First-principles data

| Crystal | Space group | Case | Theory | Result |
|---|---|---|---|---|
| Mg6ZrS8 | Fm-3m | - | G0W0+BSE | Eb^exc of the direct-exciton ground state 0.508 eV; lowest optically allowed excitonic transition energy 3.308 eV; refractive index n at 589 nm with electron-hole interaction 2.449 |
| H1 Rh1 S2 | Pmn21 | +2% biaxial strain in (010), no Poisson relaxation | HSE06+D3 | lowest optical phonon frequency at Γ (imaginary shown as negative) 91.89 1/cm |